monoclinic Mn2Pd3Au6 (space group C2/m, no. 12), (100) surface plane, 8.6 Å slab; optPBE-vdW; net magnetization: 0.82 μB per atom